Computed values

Crystal & Symmetry & Functional & Result \\
\hline
tetragonal V2TiSb & P4_2/mmc, No. 131 & r2SCAN+SOC & local orbital moment on V for spin quantisation along the c axis -0.015 Bohr magnetons; local orbital moment on V for spin quantisation along the a axis -0.016 Bohr magnetons \\
ScFeSi2 & Pbam & r²SCAN & partial DOS of Sc 3d states at E_F per eV and Sc atom 0.52; partial DOS of Fe 3d states at E_F per eV and Fe atom 0.78; partial DOS of Si 3p states at E_F per eV and Si atom 0.18 \\
monoclinic Li2SbSe3 & C2/m, No. 12 & r²SCAN & E_f -0.8 eV atom⁻¹ \\
Rb3Al2(PO4)3 & Cmc21 & r²SCAN & r2SCAN-calculated gap in the absence of spin-orbit effects 5.19 eV \\